* amorphous InGaZnO4 generated with a cooling rate of 3 K/ps, O atom (neighbours Ga at 1.98 Å (which has 5 O), In at 2.16 Å (4 O), In at 2.22 Å (6 O), In at 2.32 Å (6 O)), quench 2, defect-free, rearranged to lower energy, 1 eV broadening, energies calibrated to expt. ZnO peak: LAK with a full core hole on r²SCAN geometries (remark: such values missed their lab check; a learned potential made the glass) onset of the O K-edge absorption (where the cross-section reaches 0.25 Mb) 531.96 eV, centroid of the O K-edge absorption (over 528 to 548 eV) 538.06 eV, peak energy of the O K-edge absorption (1st of 3 peaks) 533.5 eV, peak energy of the O K-edge absorption (2nd of 3 peaks) 535.3 eV, peak energy of the O K-edge absorption (3rd of 3 peaks) 537.4 eV